First-principles data

At the B2GP-PLYP-D3(BJ)//ωB97X-D3(BJ) level, the gas-phase dissociative ionization e⁻ + SiCl2(OMe) → SiCl(OMe)⁺ + Cl + 2 e⁻ (remark: not checked against measurements) shows an Eth (thermochemical, 0 K) of 11.69 eV. According to HISS, near-interfacial oxygen vacancy in the Al2O3/Al0.25Ga0.75N(0001) system (depth 1.1 Å in the amorphous Al2O3 from interface 1 (Ga-polar (0001) Al0.25Ga0.75N/a-Al2O3), site with 2 Al and 1 Ga neighbours) (remark: one site in one model; a lower structure may be missing; the same calculation in HSE06 missed its lab check) has an E(+2/0) − EV, with EV of Al0.25Ga0.75N of 3.19 eV. At the r2SCAN meta-GGA level, Nb-doped polar orthorhombic (Pca2_1) ZrO2 with Nb on 12.5% of the cation sites and compensating vacancies on 3.12% of the cation sites (0 GPa, Zr27Nb4O64 quasirandom supercell, single configuration) (remark: not checked against measurements) shows a lattice parameter a of 5.285 Å, a lattice constant b of 5.047 Å and a c of 5.088 Å. According to ωB97M-V//ωB97X-D3(BJ), gaseous Zr(NMe2)(OH)2 (name: (dimethylamido)dihydroxozirconium) (remark: not checked against measurements) has an ionisation energy (vertical) of 5.96 eV, an adiabatic ionisation energy of 5.85 eV and a vertical first electron affinity of 0.05 eV. At the HSE06 hybrid DFT level, Cu at an interstitial site (Cu_i) in bixbyite In2O3 (remark: a lower state may be missing; less sure for a partly filled d or f shell; a charge may not be stable; the carriers may be the host's own; the host's gap may be too narrow; this method missed its lab check) shows a (+2/+3) level relative to the valence band maximum of 0.00 eV and a (+2/+3) level's depth below the conduction band minimum of 2.60 eV. At the r2SCAN-D4/SMD//B3LYP-D4 level, the aqueous cleavage of the Ge-N bond of Ge(OH)3-NHGeH3 (a cluster model of germanium oxynitride) by HCl (3 further explicit waters, etchant at 1 mol/L, its parts already together, associative path) (remark: this method missed its lab check) shows a free energy of activation ΔG_act (25 °C, max. rise from reactants or any prior minimum) of 38.7 kJ mol⁻¹ and a base-10 logarithm of the per-bond Eyring rate in s⁻¹ at 25 °C and a pre-associated etchant concentration of 1 mol L⁻¹ of 6.0. At the HSE06 hybrid DFT level, an O vacancy holding one H in amorphous Ga-Zn oxide (Ga:Zn = 5:1) (remark: a learned potential made the glass; not checked against measurements) shows a SD over sites of the vacancy-filling reaction energy per H atom, H2 gas as source, charge 0 before and +1 after filling, EF = E_CBM of 0.46 eV and a SD over sites of the vacancy-filling reaction energy per H atom, H2 gas as source, charge +2 before and +1 after filling, EF = E_CBM of 0.62 eV. At the rev-vdW-DF2 level, the reaction RhH(PF3)4* → RhH(PF3)3* + PF3* on Al/Rh-terminated RhAl(110) (remark: this method missed its lab check) shows a transition-state energy relative to the adsorbed reactant of 0.65 eV and a transition-state energy relative to the gas-phase reactant of 0.07 eV. According to DFT (PBEsol), polar orthorhombic (Pca21) Hf0.5Zr0.5O2 with La on 6.25% of the cation sites and compensating vacancies on 1.56% of the O sites ((111) film at +2% biaxial strain, one quasi-random Hf15Zr15La2O63 cell, lowest unconstrained path found for polarization reversal in 32 formula units) (remark: not checked against measurements) has a polarisation switching barrier of 13.8 meV per formula unit. At the r2SCAN+rVV10 level, Sn(NMe2)4 adsorbed on bare Ir(111) (adsorbed as the whole molecule, 0.98 per square nanometre) (remark: partly dissociated, with a bond stretched by over 18%; at best metastable, as a reacted form is lower in r2SCAN+rVV10) shows a net atoms-in-molecules (Bader) charge on the adsorbate of 0.10 e and an adsorbate-induced work-function shift, Δφ of -1.40 eV. According to HSE06 hybrid DFT, Ta on In's site in zinc-blende InAs (F-43m) (charge +2) (remark: from a small supercell, whose images affect the defect strongly) has an onsite force constant Φii of the tantalum atom along any direction of 16.4 eV/Å². At the harmonic transition-state theory on RPBE//rev-vdW-DF2 level, RhCl(PF3)2* → RhCl(PF3)* + PF3* on Rh(111) precovered with 6.4 Cl atoms/nm² (cell cross-section 1.57 nm^2) (remark: the saddle has no imaginary mode on a rigid slab; any barrier to entering the layer is left out; the saddle is mainly another motion than the bond's breaking; may be too fast, as any rise to the separated fragments isn't counted) shows a log10 of the probability of reaction per impinging gas molecule at 300 °C, provided the layer does not block it of -18.3.